Computed values

With r²SCAN + Boltzmann transport with a constant relaxation time, we obtain for Mg3Pt (P63cm) (r2SCAN structure) (remark: this method missed its lab check on Hall coefficients for a constant mean free path; may not be converged) an ordinary low-field Hall coefficient RH for B ∥ a at 295 K (negative for electrons) of 3.83 ×10⁻¹⁰ m³/C, a low-field ordinary Hall coeff. (295 K, B ∥ c, n-type negative) of 0.734 ×10⁻¹⁰ m³/C and a directionally averaged low-field Hall coefficient R0 at T = 295 K of 2.80 ×10⁻¹⁰ m³/C.